L21 Co2CrSi / GGA-PBE / unit cell dimension a 5.634 Å
Mg2NiZnSn2 (R3m) / GGA-PBEsol / unit cell dimension a 4.366 Å / lattice parameter c 21.56 Å / mass density 5.741 g/cc / mean nearest-neighbour (NN) spacing 2.612 Å / minimum nearest-neighbour distance 2.555 Å
hexagonal La2O3 (P-3m1), Gd substituting for La, 1 in 12 / GGA-PBE / unit cell dimension a 3.922 Å / lattice parameter c 6.162 Å / doped-site bond distance d_avg, averaged over the 7 nearest neighbours 2.472 Å / ΔV_atom/V_atom -1.089 %
InGaAsBi (R3m) / GGA-PBE / unit cell dimension a 4.460 Å / lattice parameter c 21.82 Å / mass density 6.210 g/cc / mean nearest-neighbour (NN) spacing 2.618 Å / minimum nearest-neighbour distance 2.506 Å
ScInAl2N4 (P3m1) / GGA-PBEsol / unit cell dimension a 3.308 Å / lattice parameter c 10.63 Å
Fe3Co2Ni (P2/m) / GGA-PBEsol / unit cell dimension a 3.767 Å / unit-cell parameter b 3.068 Å / lattice parameter c 5.967 Å / mass density 8.726 g/cc / mean nearest-neighbour (NN) spacing 2.420 Å / average distance from Ni to its 12 nearest neighbors 2.506 Å
SnGe2Se2Te (P3m1), P substituting for Se (6-fold site), 25% P / GGA-PBE / unit cell dimension a 4.062 Å / lattice parameter c 10.62 Å / doped-site bond distance d_avg, averaged over the 6 nearest neighbours 2.780 Å / ΔV_atom/V_atom -4.831 %
GeSi4 (R-3m), As substituting for Si (site 1 of 4), 4.17% As / GGA-PBE / unit cell dimension a 3.913 Å / lattice parameter c 47.77 Å / doped-site bond distance d_avg, averaged over the 4 nearest neighbours 2.483 Å / ΔV_atom/V_atom 0.446 %
Zn2SSe (P-4m2), Br substituting for S, 1 in 8 / GGA-PBE / unit cell dimension a 4.003 Å / lattice parameter c 5.640 Å / doped-site bond distance d_avg, averaged over the 4 nearest neighbours 2.728 Å / ΔV_atom/V_atom 3.574 %
SnSiGe2 (P-4m2) / GGA-PBE / unit cell dimension a 4.162 Å / lattice parameter c 5.935 Å
PbFCl (P6_3/mmc), point defect O_F, 12.5% O substitution / GGA-PBE / unit cell dimension a 4.253 Å / lattice parameter c 8.396 Å / doped-site bond distance d_avg, averaged over the 3 nearest neighbours 2.444 Å / ΔV_atom/V_atom 1.016 %
Co2AsI (P-6m2) / GGA-PBEsol / unit cell dimension a 3.607 Å / lattice parameter c 5.712 Å / mass density 8.246 g/cc / mean nearest-neighbour (NN) spacing 2.468 Å / minimum nearest-neighbour distance 2.404 Å
CoNiAl2 (P21) / GGA-PBEsol / unit cell dimension a 4.572 Å / unit-cell parameter b 4.567 Å / lattice parameter c 4.577 Å / mass density 5.962 g/cc / mean nearest-neighbour (NN) spacing 2.383 Å / conventional-cell β 90.24 deg
Al2AsPO8 (I-4) / GGA-PBEsol / unit cell dimension a 7.184 Å / lattice parameter c 14.99 Å
ordered MoSe0.5Te1.5 (Pmm2), point defect Bi_Mo (site 1 of 4), 12.5% Bi substitution / rev-vdW-DF2 / unit cell dimension a 3.475 Å / unit-cell parameter b 13.92 Å / lattice parameter c 6.275 Å / doped-site bond distance d_avg, averaged over the 6 nearest neighbours 2.984 Å / ΔV_atom/V_atom 4.615 %
TaOs2Al (Fm-3m), point defect Ga_Al, sublattice concentration 1/8 / GGA-PBEsol / unit cell dimension a 6.173 Å / doped-site bond distance d_avg, averaged over the 8 nearest neighbours 2.685 Å / ΔV_atom/V_atom 0.072 %